Calculated properties

PET-OMat-S (machine-learned potential) predicts that the (11-20) surface plane of Mn3Cr2V4 in P-3m1 (8.0 Å thick film) has a surface energy of 3.0 J/m².
SevenNet-l3i5 (machine-learned potential) predicts that AlRh2Ta in I4/mmm has an energy of formation of -0.8 eV per atom.
HISS predicts that V3Ti5N2 in I4/mmm has a density of states within about 0.4 eV of the Fermi level of 0.399 states/eV per atom, a shear modulus (Hill average) of 126.2 GPa, a Young's modulus (Hill average) of 316.4 GPa, a highest zone-centre vibration of the computed cell of 677.0 cm⁻¹, a Poisson's ratio (Hill average) of 0.254 and a longitudinal speed of sound in a polycrystal of 8.494 km/s.
HSE gives the (11-20) surface plane of AlCuW in P3_112 (8.8 Å thick film) (remark: doubtful: it includes the strain energy of another functional's geometry) a surface energy of 2.2 J/m².